Simulation summary

formula & space group & method & remark & result \\
\hline
Au2Br3IK6 & C2 & r2SCAN+D4 & doubtful: it includes the strain energy of another functional's geometry & formation energy -1.4 eV per atom \\
Co7Mn & Fm-3m & DFT-PBEsol & - & lowest optical phonon at the zone centre (negative if imaginary) 132.7 cm⁻¹ \\
BiKO2 & C2/c & DFT-r2SCAN & - & lowest optical phonon at the zone centre (negative if imaginary) 65.76 cm⁻¹; mean electronic relative permittivity 3.944; long-wavelength refractive index (mean over directions) 1.986 \\
IrNbZn & P-62m & DFT-HSE06 & - & density of states within about 0.2 eV of the Fermi level 0.619 states/eV per atom \\